Simulation summary

amorphous phase of InGaZnO4 (270 K/ps quench), In atom (bonded to 6 O; to 5 O without the defect; 2.68 Å from the defect) at an O vacancy holding two H (charge +2; as one H on metal and a hydroxyl; the missing O was bonded to 3 Zn; nearest metals Zn at 1.8 Å, Zn at 2.2 Å, Zn at 2.5 Å, Zn at 3.2 Å and In at 3.7 Å); r²SCAN (remark: such values missed their lab check, which had only other elements; a learned potential made the glass); ¹¹⁵In quadrupole coupling C_Q (eQV_zz/h) 214 MHz; η (EFG) 0.73